sapphire (alumina), Os replacing Al, charge +1, spin 1, about C1 symmetry, nucleus: Os with 6 O at 1.94 to 2.02 Å, part of the defect and with the most spin by HSE (remark: transition-metal guests' couplings missed their lab check; not fully relaxed; much of the isotropic part may be the PAW potential's error; the PAW potential made test molecules' isotropic parts too large; the orbital term is left out, and may be large; the isotropic part lacks core polarization; in a test radical the isotropic part was over 25% off the all-electron value) → ¹⁸⁹Os isotropic hyperfine coupling constant -333 MHz